{"compound": "Ca2ScPt4Si3", "space_group": "C222", "method": "HISS", "electronic density of states near the Fermi level (within about 0.4 eV) [states/eV per atom]": 0.400}
{"compound": "AlLaGe", "space_group": "P6₃/mmc", "system": "Si_{Al}, 1-in-12 replacement", "method": "r2SCAN", "electronic density of states near the Fermi level (within about 0.4 eV) [states/eV per atom]": 0.425}
{"compound": "W₂ZrHf₃Si₆C₁₂", "space_group": "P31m", "method": "WC", "electronic density of states near the Fermi level (within about 0.4 eV) [states/eV per atom]": 0.264}
{"compound": "Mg3La4Zn", "space_group": "P4/mmm", "method": "r2SCAN", "electronic density of states near the Fermi level (within about 0.4 eV) [states/eV per atom]": 0.958}
{"compound": "Cu₇Ge", "space_group": "Fm-3m", "system": "Sb_{Ge}, 1-in-4 replacement", "method": "MS1", "remark": "doubtful", "electronic density of states near the Fermi level (within about 0.4 eV) [states/eV per atom]": 0.311}
{"compound": "CoCuAl2", "space_group": "Fm-3m", "system": "neutral Al-on-Cu antisite, 32-atom cell", "method": "HSE06", "electronic density of states near the Fermi level (within about 0.4 eV) [states/eV per atom]": 0.357}
{"compound": "AgPtF₆", "space_group": "R-3", "method": "HSE06", "electronic density of states near the Fermi level (within about 0.4 eV) [states/eV per atom]": 0.577}
{"compound": "AlMoNb₂C₂", "space_group": "P3m1", "system": "Mo_{Al} (q = 0) (next to 6 Al, 3 Mo and 3 Nb), simulation box of 48 atoms", "method": "HSE06", "electronic density of states near the Fermi level (within about 0.4 eV) [states/eV per atom]": 0.317}